First-principles data

| Formula | Symmetry | Theory | Remark | Enthalpy of formation [eV per atom] |
|---|---|---|---|---|
| MnHfSb2 | P-3m1, trigonal | r²SCAN-L | doubtful: it includes the strain energy of another functional's geometry | -0.37 |
| ordered W0.5Mo0.5Si | P4mm, tetragonal | r²SCAN | - | -0.30 |